monoclinic LaSnO2Br in Cm by PBEsol => mass per unit volume 6.005 g/cc, mean nearest-neighbour distance 2.462 Å, unit-cell edge length a 12.81 Å, lattice parameter b 5.677 Å, cell parameter along the c axis 10.51 Å, β (conventional cell) 126.6 °
NiVO4 in P2/c, at 3 GPa by PBEsol => density of states within about 0.4 eV of the Fermi energy 0.443 states/eV per atom, spin polarisation in the vicinity of the Fermi level 32.17 %, largest local spin magnetic moment μ_spin 0.564 μ_B
orthorhombic Fe2CoPt2Ni3 in Pmmm by PBEsol => unit-cell edge length a 3.602 Å, lattice parameter b 3.665 Å, cell parameter along the c axis 7.232 Å, mass per unit volume 12.82 g/cc, mean nearest-neighbour distance 2.549 Å, shortest Pt–neighbor distance in the first coordination shell 2.550 Å
monoclinic Cu2CdIn2Se5 in Cm by PBEsol => lowest zone-center optical phonon frequency (negative if imaginary) 35.79 cm⁻¹
HfNb5CrN7 in I4mm by MACE-MPA-0 (machine-learned potential) => B0 276 GPa
orthorhombic PbRuO3 in Pnma, at 6 GPa by PBEsol => mass per unit volume 10.11 g/cc, mean nearest-neighbour distance 2.063 Å, dilatation ΔV/V -3.126 %
orthorhombic LuMnRh2 in Pmmm by PET-OMat-S (machine-learned potential) => ΔEf -0.6 eV per atom
trigonal Ca2Zn4S5Te in P3 by GLLB-SC => computed minimum direct band gap 3.227 eV